First-principles data

Q: What does GGA-PBE give for In$_{2}$GaAlO$_{6}$ (space group #187) (+3% (11-20) biaxial strain, out-of-plane dimension fixed)?
A: The electron effective mass m* is 0.19 mₑ.

Task: estimate the r²SCAN result for Zr$_{2}$PtNiGe$_{2}$ (space group #115).
Answer: electron effective mass m* 0.75 mₑ

Q: What does r²SCAN give for cubic CsPbCl$_{3}$ (space group #221)?
A: The electron effective mass m* is 0.28 mₑ.

Task: estimate the GGA-PBEsol result for Ga$_{3}$AlP$_{3}$As (space group #8) ((010) biaxial strain, ε = +1.5%) (remark: doubtful).
Answer: electron effective mass m* 0.35 mₑ

Task: estimate the rev-vdW-DF2 result for Ga$_{3}$AlB$_{2}$N$_{6}$ (space group #8).
Answer: electron effective mass m* 0.36 mₑ

Q: What does RPBE give for BaSr$_{2}$O$_{3}$ (space group #164)?
A: The electron effective mass m* is 0.54 mₑ.

Q: What does r²SCAN give for PtK2Cl4 (space group P4/mmm, tetragonal)?
A: The electron effective mass m* is 0.92 mₑ.

Q: What does GGA-PBE give for YSc$_{2}$In$_{2}$N$_{5}$ (space group #160)?
A: The electron effective mass m* is 0.56 mₑ.

Q: What does PW91 give for Cs$_{2}$S$_{3}$ (space group #36) ([010]–[001] shear strain: +3.6%)?
A: The electron effective mass m* is 0.69 mₑ.

Q: What does GGA-PBEsol give for HfZrTi$_{2}$O$_{8}$ (space group #38) (remark: doubtful)?
A: The electron effective mass m* is 1.02 mₑ.

Q: What does GGA-PBEsol give for ZrTiO4 (space group P21/c)?
A: The electron effective mass m* is 0.92 mₑ.

Task: estimate the DFT-LDA result for MgPbSe$_{2}$ (space group #160).
Answer: electron effective mass m* 0.50 mₑ